At the HSE06 level, tetragonal NpOs2Si2 (space group #139) shows a density of states within about 0.4 eV of the Fermi level of 0.415 states/eV per atom, a spin polarisation near the Fermi level of 3.70 % and a largest spin moment on one atom of 3.610 μB.
At the PET-OMat-S (machine-learned potential) level, the (0001) surface of Au2ZnGa2 (space group P-3m1) (5.3 Å film) shows a surface energy of 0.39 J/m².
According to r2SCAN, tetragonal CuCdHgAlSe4 (space group #82) has a volume of 25.1 Å³ per atom.
According to N12, the (100) face of high-pressure UO3 (13.0 Å thick film) has an ionization potential of 6.88 eV.
At the MACE-MPA-0 (machine-learned potential) level, CsAcSSe (space group R3m) shows a shear modulus (Hill average) of 7.89 GPa, a Young's modulus (Hill average) of 21.42 GPa, an elastic constant C11 of 47.50 GPa, an elastic constant C12 of 19.77 GPa, an elastic constant C13 of 10.52 GPa and an elastic constant C33 of 49.79 GPa.
At the PBEsol level, Y3Au2Ag3 (space group P-62m) (remark: without LO-TO splitting) shows a highest zone-center phonon frequency of 169 cm⁻¹.
At the r²SCAN+D3(BJ) level, the (100) surface of MgZn2S2Se (space group Imm2) (3.9 Å film) shows an electron affinity of 3.07 eV.
According to LDA, the (001) face of monoclinic KNaZnO2 (space group #15) (8.9 Å thick film) has an electron affinity of 2.39 eV.